Calculations on NbSnS2Se2 (P-3m1, No. 164) with r2SCAN+rVV10 yield a D(E) averaged from about 0.2 eV below to about 0.2 eV above EF of 0.359 states/eV per atom.

With r2SCAN, we obtain for TiCo5 (F-43m, No. 216) ((001)-plane biaxial strain: +2.25%) (remark: doubtful) a D(E) averaged from about 0.2 eV below to about 0.2 eV above EF of 1.049 states/eV per atom, a spin polarisation of the electronic states near the Fermi level of -54.67 %, a largest on-site spin moment of 1.935 Bohr magnetons, a mL (most magnetic element) of 0.072 Bohr magnetons, a strain energy Es of 7.906 meV/atom and a direction-averaged in-plane stress σip (positive for tension) of 4.442 GPa.

Calculations on BaPbTa2O6 (P4/mmm, No. 123) with WC yield a D(E) averaged from about 0.2 eV below to about 0.2 eV above EF of 0.346 states/eV per atom.

Calculations on Pt5NiAu4 (P4/mmm, No. 123) with PBEsol yield a D(E) averaged from about 0.2 eV below to about 0.2 eV above EF of 0.862 states/eV per atom, a largest on-site spin moment of 0.800 Bohr magnetons, a magnetocrystalline anisotropy K per atom (K > 0 for an easy axis) of -0.106 meV/atom, a magneto-crystalline anisotropy energy (MAE) per volume (positive values favour an easy axis) of -1.112 MJ/m³ and a mL (most magnetic element) of 0.033 Bohr magnetons.

With optB88-vdW, we obtain for Ta5Mn (Cmmm, No. 65) ((001)-plane biaxial strain: -4.5%) a D(E) averaged from about 0.2 eV below to about 0.2 eV above EF of 0.996 states/eV per atom.

With HSE06, we obtain for Ge3S2Te4 (P3m1, No. 156) (at 4 GPa) a D(E) averaged from about 0.2 eV below to about 0.2 eV above EF of 0.431 states/eV per atom.

With PBEsol, we obtain for MgMoN2 (R-3m) a D(E) averaged from about 0.2 eV below to about 0.2 eV above EF of 0.315 states/eV per atom, a mean carrier speed at the Fermi energy of 4.468 10⁵ m/s, a G_VRH of 153.5 GPa, a polycrystalline Young's modulus (Hill) of 380.7 GPa, a C11 of 470.6 GPa and a C12 of 112.9 GPa.

Calculations on La2CrCu3P4 (P-4m2, No. 115) (in the unit cell of La2CrIr3P4) with LDA+SOC (remark: doubtful) yield a D(E) averaged from about 0.2 eV below to about 0.2 eV above EF of 0.551 states/eV per atom.